Computed values

face-centered cubic Rh(100) with randomly deposited, annealed O at an areal density of 4.3 atoms/nm², averaged over 2 independent structures, in-plane cell area 116 Å² by r2SCAN (remark: the samples are probably one ordered structure) -> mean Rh–O bond distance across the interface between added atoms and substrate 2.04 angstrom